- FeN2Se2 [C2/m]: r2SCAN+rVV10 volume 19.8 Å³ per atom
- NiAlGe [F-43m]: r2SCAN volume 14.6 Å³ per atom
- HgSb2 [Cmcm]: r2SCAN+rVV10 volume 28.6 Å³ per atom
- FeGaAl [I4mm]: r2SCAN volume 12.9 Å³ per atom
- V15Cr [Cmmm]: r2SCAN volume 13.2 Å³ per atom
- C4H12CoO9 [Cc]: r2SCAN+U+rVV10 volume 8.3 Å³ per atom
- Sr4Fe3O10 [P-1]: r2SCAN+U volume 13.9 Å³ per atom
- Co2Pd [P-3m1]: r2SCAN volume 12.3 Å³ per atom
- V2Mn4Ga3 [P-3m1]: r2SCAN volume 14.1 Å³ per atom
- YMn4Ga8 [I4/mmm]: r2SCAN volume 15.9 Å³ per atom
- PbAl2Te4 [P4/nbm]: r2SCAN+rVV10 volume 32.0 Å³ per atom
- Ag6Al5 [P1]: r2SCAN volume 16.4 Å³ per atom